Calculated properties

rev-vdW-DF2 predicts that a (001) slab of Au1 Sn2 (I4/mmm) (6.5 Å slab) has a D(E) averaged from about 0.2 eV below to about 0.2 eV above EF of 0.525 states/eV per atom.
PW91 gives tetragonal tin monophosphide a D(E) averaged from about 0.2 eV below to about 0.2 eV above EF of 0.261 states/eV per atom and a mean Fermi velocity ⟨vF⟩ of 13.04 10⁵ m/s.